DFT results

Q: What does r²SCAN+rVV10 give for the CrB-type NiB(010)/orthorhombic GeAsSe(001) interface (remark: this method failed a lab check: work of separation)?
A: The interface separation energy is 0.523 J/m^2.

Q: What does r²SCAN+rVV10 give for the rhombohedral MgCN2(01-12)/monoclinic BiVO4(110) interface?
A: The interface separation energy is 0.441 J/m^2, the minimum distance across the interface d_min is 2.20 Å and the interface dipole is 0.415 eV.

Q: What does r²SCAN+rVV10 give for the orthorhombic NbB(001)/hexagonal MnSb(10-11) interface?
A: The interface separation energy is 3.08 J/m^2, the minimum distance across the interface d_min is 2.17 Å and the contact potential is -0.153 eV.

Task: estimate the r²SCAN+rVV10 result for P42/nmc ZrO2(100) on Pnnm FeAs2(010).
Answer: interface separation energy 0.391 J/m^2, minimum distance across the interface d_min 1.82 Å and interface dipole -1.96 eV

Q: What does r²SCAN+rVV10 give for the B35 CoSn(10-10)/tetragonal AgGaS2(110) interface (remark: this method failed a lab check: work of separation)?
A: The interface separation energy is 1.66 J/m^2.

Q: What does r²SCAN+rVV10 give for the β-ZrMo2O8(001)/orthorhombic BaMgF4(010) interface?
A: The interface separation energy is 0.807 J/m^2, the minimum distance across the interface d_min is 2.26 Å and the interface dipole is 0.526 eV.

Q: What does r²SCAN+rVV10 give for I4/mmm In(101) on Pmn21 Cu2MgSiS4(010) (remark: this method failed a lab check: work of separation)?
A: The interface separation energy is 0.437 J/m^2.

Task: estimate the r²SCAN+rVV10 result for Pnnm CuSe2(010) on P42/mnm TaO2(101), fit 2.
Answer: interface separation energy 1.74 J/m^2, minimum distance across the interface d_min 2.33 Å and contact potential 1.78 eV

Q: What does r²SCAN+rVV10 give for Zn(0001) on ZrC(001) (rock salt type)?
A: The work of interfacial separation per unit area is 1.84 J/m^2, the Wad (capped at 2γ_metal) is 1.15 J/m^2, the equilibrium contact angle is 0 ° and the vertical distance across the interface is 2.54 Å.

Task: estimate the r²SCAN+rVV10 result for P63/m Si3N4(11-20) on R-3m RbLuO2(0001).
Answer: interface separation energy 0.633 J/m^2, minimum distance across the interface d_min 2.98 Å and interface dipole 4.75 eV

Q: What does r²SCAN+rVV10 give for Mo(110) on Nb2O5(111) (B-type pentoxide type) (remark: this method failed a lab check: a work of adhesion's change between two substrates)?
A: The work of interfacial separation per unit area is 1.96 J/m^2, the Wad (capped at 2γ_metal) is 1.96 J/m^2 and the equilibrium contact angle is 115 °.

Q: What does r²SCAN+rVV10 give for the tetragonal Ta3B2(100)/cubic HfN(100) interface?
A: The interface separation energy is 4.08 J/m^2, the minimum distance across the interface d_min is 2.20 Å and the contact potential is 2.16 eV.

Task: estimate the r²SCAN+rVV10 result for the cubic Nb3Ge(110)/ζ-Fe2N-type W2C(010) interface.
Answer: interface separation energy 5.77 J/m^2, minimum distance across the interface d_min 2.09 Å and contact potential -1.03 eV

Q: What does r²SCAN+rVV10 give for Fd-3m LiZn(111) on P63/mmc Mg(0001)?
A: The interface separation energy is 0.995 J/m^2, the minimum distance across the interface d_min is 2.60 Å and the contact potential is -0.872 eV.

Task: estimate the r²SCAN+rVV10 result for the monoclinic TaS3(10-1)/face-centered cubic Al(100) interface.
Answer: interface separation energy 0.648 J/m^2, minimum distance across the interface d_min 2.24 Å and contact potential 0.566 eV

Q: What does r²SCAN+rVV10 give for the body-centered cubic W(110)/rhombohedral HgIn(11-20) interface?
A: The interface separation energy is 2.67 J/m^2, the minimum distance across the interface d_min is 2.83 Å and the contact potential is 0.913 eV.

Q: What does r²SCAN+rVV10 give for the tetragonal CdZnTe2(100) [zincblende (110)]/cubic CdTe(100) interface, lattice match 2?
A: The interface separation energy is 0.314 J/m^2, the minimum distance across the interface d_min is 2.78 Å and the interface dipole is 0.192 eV.

Q: What does r²SCAN+rVV10 give for the monoclinic LuTaO4(010)/hexagonal MoSe2(0001) interface?
A: The interface separation energy is 0.282 J/m^2, the minimum distance across the interface d_min is 3.08 Å and the interface dipole is -0.0276 eV.

Q: What does r²SCAN+rVV10 give for P42/nmc HfO2(001) on R-3m CdCN2(01-12), fit 2?
A: The interface separation energy is 0.988 J/m^2, the minimum distance across the interface d_min is 2.20 Å and the interface dipole is 1.13 eV.

Task: estimate the r²SCAN+rVV10 result for the body-centered cubic Ta(100)/orthorhombic antiperovskite Ba3GeO(010) interface (remark: this method failed a lab check: work of separation).
Answer: interface separation energy 1.37 J/m^2

Task: estimate the r²SCAN+rVV10 result for Pmc21 ScAlN2(110) [wurtzite (10-10)] on Fm-3m HgF2(110), fit 2.
Answer: interface separation energy 2.43 J/m^2, minimum distance across the interface d_min 1.74 Å and interface dipole -1.27 eV

Task: estimate the r²SCAN+rVV10 result for the cubic TiRu(110)/cubic TaC(100) interface, lattice match 2.
Answer: interface separation energy 3.49 J/m^2, minimum distance across the interface d_min 2.24 Å and contact potential 1.02 eV

Q: What does r²SCAN+rVV10 give for the monoclinic La2SiO5(100)/pyrochlore Gd2Ti2O7(100) interface, lattice match 2?
A: The interface separation energy is 1.39 J/m^2, the minimum distance across the interface d_min is 1.82 Å and the interface dipole is -0.622 eV.

Task: estimate the r²SCAN+rVV10 result for the hexagonal YSi2(10-10)/orthorhombic SrHfO3(010) interface (remark: this method failed a lab check: work of separation).
Answer: interface separation energy 1.25 J/m^2